DFT results

| crystal | theory | remark | resistance-area product [fΩ m²] | mean probability of electron backscattering at the interface [%] | Landauer–Büttiker conductance per unit area [×10¹⁵ S/m²] |
|---|---|---|---|---|---|
| WC (32-52) twin boundary | PBEsol + SOC + Landauer transport | the same calculation in r2SCAN missed its lab check on pure metals' clean boundaries | 5.75 | 61.4 | 0.1068 |